Calculated properties

Calculations on a sulfur substitutional on carbon neighboring a vacancy on the silicon sublattice in 4H-carborundum (4H polytype, charge +1, spin 3/2, on the hexagonal site of Si and the quasi-cubic site of C, about Cs symmetry, nucleus: S with 3 Si at 2.19 to 2.20 Å, part of the defect, 3.01 Å from the atom with the most spin) with HSE06 (remark: a state with opposed spins is lower; the ground state is unsure; the isotropic part lacks core polarization) yield a smallest-magnitude principal value of the ³³S hyperfine tensor of 25.3 MHz, a ³³S A-tensor eigenvalue with the middle absolute value of 25.5 MHz and a ³³S principal hyperfine coupling constant of largest magnitude of 32.6 MHz.